Formula & Space group & Case & Method & Result & expt. \\
\hline
LuAg2In & Fm-3m & - & PBEsol & crystallographic density Dx 10.72 g/cm3; nearest-neighbor distance averaged over all atoms 2.941 Å; unit-cell edge length a 6.791 Å; average distance from the Ag site to its 8 nearest neighbors 2.941 Å & - \\
Al₂YbLuO₆ & No. 164 & - & PBEsol & crystallographic density Dx 7.423 g/cm3; nearest-neighbor distance averaged over all atoms 1.922 Å; unit-cell edge length a 3.362 Å; unit-cell edge length c 11.38 Å; average distance from the Lu site to its 6 nearest neighbors 2.189 Å & - \\
Ni₂Pd₄Ge₃ & No. 38 & - & PBEsol & crystallographic density Dx 10.18 g/cm3; nearest-neighbor distance averaged over all atoms 2.466 Å; unit-cell edge length a 3.083 Å; unit-cell edge length c 6.783 Å; avg. 1NN shell distance (Pd site) 2.661 Å & - \\
FeSbS₄ & No. 65 & - & PBE & crystallographic density Dx 4.134 g/cm3; nearest-neighbor distance averaged over all atoms 2.363 Å; unit-cell edge length a 8.015 Å; unit-cell parameter b 8.341 Å; unit-cell edge length c 3.675 Å; average distance from the Sb site to its 6 nearest neighbors 2.594 Å & - \\
Cu₃Al₂ & No. 166 & - & PBEsol & crystallographic density Dx 6.214 g/cm3; nearest-neighbor distance averaged over all atoms 2.526 Å; unit-cell edge length a 2.702 Å; unit-cell edge length c 31.01 Å; average distance from the Al site to its 12 nearest neighbors 2.698 Å & Cu3Al2 (δ): density 6.25 g/cm³ \\
indium monophosphide & - & (001) biaxial strain, ε = +3% & PBEsol & crystallographic density Dx 4.675 g/cm3; nearest-neighbor distance averaged over all atoms 2.564 Å; minimum first-shell distance around P 2.564 Å; maximum first-shell P–neighbour separation r_max 2.564 Å; strain component in the direction normal to (001) -3.454 % & unstrained InP (zincblende, F-43m): density 4.8 g/cm³ \\
TiPdSi & F222 & - & PBE & crystallographic density Dx 6.619 g/cm3; nearest-neighbor distance averaged over all atoms 2.615 Å; unit-cell edge length a 4.886 Å; unit-cell parameter b 8.472 Å; unit-cell edge length c 8.842 Å; average distance from the Pd site to its 10 nearest neighbors 2.751 Å & - \\
Al₄RhCo₃ & No. 229 & - & PBE & crystallographic density Dx 6.624 g/cm3; nearest-neighbor distance averaged over all atoms 2.508 Å; unit-cell edge length a 5.792 Å; average distance from the Co site to its 8 nearest neighbors 2.508 Å & - \\